DFT results

## Ga2CoMn (I4/mmm), V_{Co}^×, supercell size: 32 atoms
PBEsol+DMFT results
largest lasting moment of a d shell in the paramagnet: 2.661 μB
largest instantaneous moment of a d shell: 2.994 μB

## Ni4Pd2Pt (R3m), Cu_{Ni} (next to 6 Ni, 3 Pd and 3 Pt), x_Cu = 25%
PBEsol+DMFT results
largest lasting moment of a d shell in the paramagnet: 0.697 μB
largest instantaneous moment of a d shell: 1.067 μB